Computed values

Task: estimate the r²SCAN shifted to the HSE06 gap result for BaCe₂FeS₅ (space group I4/mcm, tetragonal).
Answer: refractive index at 589 nm (E ⊥ c) 2.86 and refractive index along the c axis at 589 nm 3.69

Task: estimate the r²SCAN+rVV10 shifted to the HSE06 gap result for Ba3Ga2Se6 (space group C2/c).
Answer: refractive index n for 589 nm light polarised normal to (001) 2.45, b-axis refractive index at 589 nm 2.50 and na(589 nm) 2.53